{"compound": "one Mo atom on suspended graphene with a tetravacancy of one C and its three nearest neighbours, mono-H-terminated at all 6 rim atoms", "system": "saddle-point geometry for through-sheet diffusion", "method": "r²SCAN+rVV10", "r_min(Mo–H) [Å]": 2.13}
{"compound": "a-In–Ga–Zn–O with cation ratio In:Ga:Zn = 2:3:1", "system": "O atom (bonded to 1 In, 1 Ga and 1 Zn at 1.78 to 2.09 Å), sample 8, generated by quenching, no defect introduced", "method": "LAK on r²SCAN geometries", "remark": "such values missed their lab check; a learned potential made the glass", "¹⁷O quadrupolar coupling constant C_Q [MHz]": 3.84}